{"formula": "C40 Si2Ti(11-20) surface", "sg": "P6222", "case": "8.6 Å film", "xc": "HISS", "remark": "doubtful: it includes the strain energy of another functional's geometry", "surface energy [J/m2]": 2.0}
{"formula": "tetragonal SiU3(101) surface", "case": "9.7 Å film", "xc": "HSE06", "remark": "doubtful: it includes the strain energy of another functional's geometry", "surface energy [J/m2]": 1.8}
{"formula": "Ag5Al3", "sg": "R3m", "case": "(11-20) surface, 7.3 Å film", "xc": "HSE06", "remark": "doubtful: it includes the strain energy of another functional's geometry", "surface energy [J/m2]": 0.9}
{"formula": "Ni2CuAl5 intermetallic", "sg": "R3m", "case": "(11-20) surface plane, 4.2 Å film", "xc": "PBEsol", "surface energy [J/m2]": 1.5}
{"formula": "Zn3SeTe2", "sg": "Cc", "case": "(010) surface, 12.6 Å film", "xc": "LDA", "remark": "doubtful: it includes the strain energy of another functional's geometry", "surface energy [J/m2]": 0.4}
{"formula": "Ca3Sn intermetallic", "sg": "P63/mmc", "case": "(0001) surface plane, 11.1 Å film", "xc": "optB88-vdW", "remark": "doubtful: it includes the strain energy of another functional's geometry", "surface energy [J/m2]": 0.7}
{"formula": "SrAg2Al2", "sg": "P4/nmm", "case": "(110) surface, 8.8 Å film", "xc": "r2SCAN", "surface energy [J/m2]": 0.9}
{"formula": "Ta2MoMn intermetallic", "sg": "P4/mmm", "case": "(110) surface plane, 4.4 Å film", "xc": "PBEsol+SOC", "remark": "doubtful: it includes the strain energy of another functional's geometry", "surface energy [J/m2]": 3.0}
{"formula": "CsCl-type LaTl(110) surface", "sg": "Pm-3m", "case": "13.9 Å film", "xc": "r²SCAN+SOC", "remark": "doubtful: it includes the strain energy of another functional's geometry", "surface energy [J/m2]": 0.8}
{"formula": "HfPd3 intermetallic", "sg": "R-3m", "case": "(0001) surface plane, 18.3 Å film", "xc": "HSE06", "remark": "doubtful: it includes the strain energy of another functional's geometry", "surface energy [J/m2]": 1.6}
{"formula": "MgScZr2 intermetallic", "sg": "P4mm", "case": "(110) surface plane, 8.9 Å film", "xc": "HSE06", "remark": "doubtful: it includes the strain energy of another functional's geometry", "surface energy [J/m2]": 1.4}
{"formula": "Sc4SiTe3(100) surface", "sg": "I4/mmm", "case": "8.5 Å film", "xc": "HSE06", "remark": "doubtful: it includes the strain energy of another functional's geometry", "surface energy [J/m2]": 0.5}
{"formula": "ZrIr2In intermetallic", "sg": "I4/mmm", "case": "(100) surface plane, 4.3 Å film", "xc": "LDA", "remark": "doubtful: it includes the strain energy of another functional's geometry", "surface energy [J/m2]": 2.2}
{"formula": "tantalum tungsten nitride (TaWN)", "sg": "P4/nmm", "case": "(100) surface plane, 6.1 Å film", "xc": "PBEsol", "surface energy [J/m2]": 3.6}
{"formula": "As3BiSe6(010) surface", "sg": "P21/m", "case": "7.7 Å film", "xc": "PBEsol", "surface energy [J/m2]": 0.3}
{"formula": "IrRhNi2 intermetallic", "sg": "I-4m2", "case": "(100) surface plane, 3.6 Å film", "xc": "HSE06", "remark": "doubtful: it includes the strain energy of another functional's geometry", "surface energy [J/m2]": 2.5}
{"formula": "MgYNiCu intermetallic", "sg": "F-43m", "case": "(110) surface plane, 9.2 Å film", "xc": "LDA", "remark": "doubtful: it includes the strain energy of another functional's geometry", "surface energy [J/m2]": 1.5}
{"formula": "ScAg8 intermetallic", "sg": "I4/mmm", "case": "(110) surface plane, 18.3 Å film", "xc": "HISS", "remark": "doubtful: it includes the strain energy of another functional's geometry", "surface energy [J/m2]": 0.8}
{"formula": "Ca2YAu3 intermetallic", "sg": "Cmmm", "case": "(010) surface plane, 7.6 Å film", "xc": "PET-OMAD-S (machine-learned potential)", "surface energy [J/m2]": 0.6}
{"formula": "gold silver sulfide (AuAg2S2)", "sg": "I4/mmm", "case": "(101) surface plane, 10.8 Å film", "xc": "MACE-MPA-0 (machine-learned potential)", "surface energy [J/m2]": 0.2}
{"formula": "Hf2Ni2AlSb", "sg": "I-42d", "case": "(010) surface, 10.5 Å film", "xc": "r²SCAN+rVV10", "surface energy [J/m2]": 2.3}
{"formula": "Rh7Co2 intermetallic", "sg": "P-31m", "case": "(0001) surface plane, 12.8 Å film", "xc": "PBEsol", "remark": "not the ground state", "surface energy [J/m2]": 2.2}
{"formula": "ThNiPb", "sg": "F-43m", "case": "(110) surface, 13.9 Å film", "xc": "TM", "remark": "doubtful: it includes the strain energy of another functional's geometry", "surface energy [J/m2]": 1.6}
{"formula": "barium lanthanum selenide (BaLa2Se3)", "sg": "P-3m1", "case": "(10-10) surface plane, 3.8 Å film", "xc": "PBEsol", "surface energy [J/m2]": 1.1}